Simulation summary

According to PET-OMat-S (machine-learned potential), bismuth oxysulfide [Pnnm, orthorhombic] has an average volume per atom of 18 A^3/atom.
At the HSE06 hybrid DFT level, Pr2Zr2O5S2 [I4/mmm] (+3% biaxial strain in the (001) plane, other dimensions held) shows a maximum site-projected spin moment of 1.906 μ_B.
At the HSE06+D3 level, α-tungsten hexachloride (+2.25% shear strain between [1-100] and [11-20]) (remark: doubtful) shows a directionally averaged hole effective mass (harmonic mean) of 3.817 m₀.
According to vdW-DF-cx, WNb [Cmme] has a mean density of states in a window of roughly ±0.2 eV centred on EF of 0.634 states/eV per atom and a mean Fermi velocity ⟨vF⟩ of 6.360 10⁵ m/s.
According to WC, B1 V2 [I4/mcm, tetragonal] has a mean density of states in a window of roughly ±0.2 eV centred on EF of 0.625 states/eV per atom.
At the SevenNet-l3i5 (machine-learned potential) level, La2 Pt1 Sb2 [P63/mmc, hexagonal] (remark: without LO-TO splitting) shows a highest Γ-point phonon frequency of 160 cm⁻¹.
At the DFT (PBEsol) level, Ge1 Si3 Sn4 [P3m1, trigonal] shows an average volume per atom of 27 A^3/atom.
According to r2SCAN+rVV10, Hf1 Se1 Ta1 Te3 [Pm, monoclinic] has a bulk modulus B of 32 GPa.
According to PET-OMat-S (machine-learned potential), Hg1 Pb1 Se1 Te1 [R3m, rhombohedral] has an elastic tensor component C11 of 35.84 GPa, an elastic tensor component C12 of 21.42 GPa, an elastic tensor component C13 of 17.68 GPa, an elastic tensor component C33 of 32.29 GPa and an elastic tensor component C44 of -7.09 GPa.
According to r2SCAN meta-GGA, Co2 Ga2 Ir1 Mn2 Pd1 [Fmm2, orthorhombic] has a density of 10.43 g/cm³, an avg. NN distance rNN of 2.555 Å, a unit-cell parameter a of 8.447 Å, a lattice parameter b of 8.471 Å and a c-axis length of 11.85 Å.
According to r2SCAN meta-GGA, Ag1 In5 [I4/mcm, tetragonal] (at 3 GPa) has a dilatation ΔV/V of -5.268 %.
According to r2SCAN meta-GGA, B1 C1 Si2 Zr6 [C2/m, monoclinic] has a mean density of states in a window of roughly ±0.2 eV centred on EF of 0.603 states/eV per atom.